Calculated properties

DFT (r2SCAN) gives Na<sub>2</sub>V<sub>3</sub>O<sub>7</sub> (C2/m) a density of 4.27 g/cm³, an energy above competing phases of 73 meV/atom and a cohesive energy of 5.49 eV/atom.